- MnCo5Pd2 (I4/mmm, tetragonal): HSE06 lowest zone-center optical phonon frequency (negative if imaginary) 109.5 1/cm
- Zn2SnGePAs3 (P1, triclinic): r2SCAN electron band mass 0.05 m_0
- Zr5TaAl3C3 (Cm): rev-vdW-DF2 (remark: doubtful: it includes the strain energy of another functional's geometry) enthalpy of mixing ΔH_mix from the R3m end members Zr2AlC and Ta2AlC -10.45 meV per atom
- TlGaPBi (Cc, monoclinic): PBEsol formation energy 0.06 eV/atom